| Compound | Case | Theory | Remark | Result |
|---|---|---|---|---|
| bare Si(100), with buckled dimers (p(2×2)) | reaction SiCl4 → SiCl3* + Cl* (dissociative adsorption), computational cell spanning 1.18 nm^2 | transition-state theory on r2SCAN+rVV10 | this method missed its lab check on barriers | log10 of the rate constant of crossing the barrier in s⁻¹ (from the adsorbed state, 300 °C) 10.1; log10 of the rate constant of crossing the barrier in s⁻¹ (from the adsorbed state, 400 °C) 10.4 |
| Ti(0001) whose terrace holds 5.1 Cl atoms per nm² | etch step *TiCl2 + *Cl → TiCl3(g) (the Ti is an adatom, and takes Cl from the terrace), in-plane supercell area: 1.19 nm2 | transition-state theory on RPBE//r2SCAN+rVV10 | not checked against measurements; a higher saddle may lie on the way; its electronic state is in doubt; r2SCAN+rVV10's magnetism here may be an artefact; the products lie above the transition state | log10 of the rate constant of crossing the barrier in s⁻¹ (25 °C) 7.9; log10 of the rate constant of crossing the barrier in s⁻¹ (250 °C) 10.0; log10 of the rate constant of crossing the barrier in s⁻¹ (600 °C) 11.1 |
| otherwise clean Si(001)-2×1 | reaction SiH2Cl* → SiH2* + Cl* (decomposition of an adsorbed fragment; the group's Cl moves to a surface Si atom that is three or more bonds from its site, and its Si atom bonds to a surface Si atom that is two bonds from its site) at the two atoms of one dimer (Si-SiH2Cl and Ge-Cl), 2.36 nm² cell | transition-state theory on rev-vdW-DF2//r2SCAN+rVV10 | r2SCAN+rVV10 missed its lab check on barriers; a lower path may exist; a state with two lone dangling bonds may have a lower, spin-polarized form | log10 of the rate constant of crossing the barrier in s⁻¹ (400 °C) 7.7; log10 of the rate constant of crossing the barrier in s⁻¹ (600 °C) 8.7; log10 of the rate constant of crossing the barrier in s⁻¹ (800 °C) 9.3; log10 of the rate constant of crossing the barrier in s⁻¹ (1000 °C) 9.7 |
| hydroxylated α-cristobalite SiO₂(101) with 4.9 single silanols per nm² | reaction Al-O-H* + Hf(NMe2)4 → Al-O-Hf(NMe2)3* + HNMe2 (next cycle's ligand exchange; following O-H* + AlMe3 → O-AlMe2* + CH4 and then O-AlMe2* + H2O → O-AlMe(OH)* + CH4 and then O-AlMe(OH)* + H2O → O-Al(OH)2* + CH4; the grafted Al is bonded to one O and one OH of the surface), 1.63 nm² simulation cell | transition-state theory on rev-vdW-DF2//r2SCAN+rVV10 | r2SCAN+rVV10 missed its lab check on barriers; a barrierless path may exist; a higher saddle may lie on the way; a lower path may exist; other bonds change too; the products lie above the transition state | log10 of the rate constant of crossing the barrier in s⁻¹ (from the adsorbed state, 100 °C) 5.7; log10 of the rate constant of crossing the barrier in s⁻¹ (from the adsorbed state, 200 °C) 7.2; log10 of the rate constant of crossing the barrier in s⁻¹ (from the adsorbed state, 300 °C) 8.2; log10 of the rate constant of crossing the barrier in s⁻¹ (from the adsorbed state, 400 °C) 8.9 |
| Si₃N₄ (amorphous, surface NH₂: 4.3 nm⁻², surface NH: 4.3 nm⁻²) | etch step (*N)3SiF + HF(g) + NH3(g) → (*N)2SiF2 + *NH + NH3(g) (HF breaking the Si-N back bond, with NH3 as the proton's relay), 1.16 nm² slab cell, reaction at the Si with starting bonds of 1.60 Å to F and 1.73, 1.76 and 1.78 Å to N, of which the 1.73 Å one is cleaved | transition-state theory on rev-vdW-DF2//r2SCAN+rVV10 | r2SCAN+rVV10 missed its lab check on barriers; a higher saddle may lie on the way; its edge-sharing tetrahedra may be unusually reactive; one patch of a glass that a learned potential made; one site of one small amorphous model; other bonds change too; the surface is metastable, as it has a lower form | log10 of the rate constant of crossing the barrier in s⁻¹ (from the adsorbed state, 25 °C) -9.5; log10 of the rate constant of crossing the barrier in s⁻¹ (from the adsorbed state, 250 °C) -0.2; log10 of the rate constant of crossing the barrier in s⁻¹ (from the adsorbed state, 600 °C) 4.7 |
| a-InGaZnO₄ surface, OH coverage 6.9 nm⁻² | reaction O-H* + O-AlMeCl* → (O)2AlCl* + CH4 (later ligand exchange; following O-H* + AlMe2Cl → O-AlMeCl* + CH4; the grafted Al is bonded to one O and one OH of the surface), 1.16 nm² simulation cell | transition-state theory on HSE06-D3(BJ)//r2SCAN+rVV10 | r2SCAN+rVV10 missed its lab check on barriers; one patch of a glass that a learned potential made | log10 of the rate constant of crossing the barrier in s⁻¹ (100 °C) -3.2; log10 of the rate constant of crossing the barrier in s⁻¹ (200 °C) 0.3; log10 of the rate constant of crossing the barrier in s⁻¹ (300 °C) 2.6; log10 of the rate constant of crossing the barrier in s⁻¹ (400 °C) 4.3 |
| otherwise H-terminated Ge(001)-(2×1) | reaction Cl* + H* → HCl(g) (recombinative desorption) with one atom from each of two neighbouring top atoms that aren't dimerised (GeH-Cl and SnH-H), 2.56 nm² simulation cell | transition-state theory on HSE06-D3(BJ)//r2SCAN+rVV10 with a ωB97M-V cluster correction | r2SCAN+rVV10 missed its lab check on barriers; a lower path may exist | log10 of the rate constant of crossing the barrier in s⁻¹ (300 °C) -3.6; log10 of the rate constant of crossing the barrier in s⁻¹ (400 °C) -1.1; log10 of the rate constant of crossing the barrier in s⁻¹ (500 °C) 0.7 |